Computed values

cubic YMg2Au (F-43m) | r2SCAN | electronic density of states N(EF) with SO coupling: 0.46 per eV per atom
tetragonal Zr2TiPd9 (P4/mmm) | r2SCAN | plasma frequency ωp: 2.34 eV | rms band velocity at the Fermi level: 4.21 ×10⁵ m/s | ρλ: 48.8 ×10⁻¹⁶ Ω m² | lowest Drude plasma frequency: 1.80 eV | largest principal plasma frequency: 2.57 eV | product of resistivity and electron mean free path along the most favourable axis: 39.9 ×10⁻¹⁶ Ω m²
rhombohedral Rh3Zn3Sb (R-3m) | r2SCAN | plasma frequency ωp: 3.59 eV | rms band velocity at the Fermi level: 3.96 ×10⁵ m/s | ρλ: 17.8 ×10⁻¹⁶ Ω m² | lowest Drude plasma frequency: 3.45 eV | largest principal plasma frequency: 3.85 eV | product of resistivity and electron mean free path along the most favourable axis: 17.2 ×10⁻¹⁶ Ω m²
monoclinic Na2BiScS4 (P2/m) | r2SCAN shifted to the HSE06 gap | refractive index in the long-wavelength limit: 2.56 | optical dielectric constant: 6.53 | optical constant n at 589 nm: 2.75 | long-wavelength Δn: 0.278 | birefringence Δn at 589 nm: 0.382 | νd: 9.9
rhombohedral V2Cr2Al (R-3m) | r2SCAN | modulus of rigidity: 74.5 GPa | Young modulus: 179 GPa | ν: 0.20 | D_calc: 5.73 g cm⁻³ | inverse volume compressibility: 99.0 GPa | universal elastic anisotropy (AU): 0.05
orthorhombic CaRh6In5 (Cmmm) | r2SCAN | density of states at the Fermi level: 0.22 per eV per atom
orthorhombic PdZn2In (Cmcm) | r2SCAN | bandwidth of hyperbolic dispersion: 0.00 eV | interband ε2 averaged over 800–2500 nm: 39
monoclinic SrPuCl4 (C2/c) | r2SCAN+U | mean Bader charge on strontium atoms: 1.65 e | mean Bader charge on plutonium atoms: 1.50 e | mean Bader charge on chlorine atoms: -0.79 e
orthorhombic La3Mg (Imm2) | r2SCAN | average atomic basin volume of lanthanum from Bader analysis: 35.6 Å^3 | average atomic basin volume of magnesium from Bader analysis: 30.1 Å^3
monoclinic Rb3SnBiSb2 (Cm) | r2SCAN+rVV10 | Sb 5p orbital occupancy per atom: 3.6 | centroid of the occupied Sb 5p PDOS (EF = 0): -2.73 eV
monoclinic AlV3O6 (C2) | r2SCAN+U | VB1–VB2 splitting in the spin channel of the VBM: 0.27 eV | E_VBM − E_VBM(opposite spin): 0.33 eV
orthorhombic LiCuFeO4 (Imma) | HSE06 | calculated band-gap energy: 2.43 eV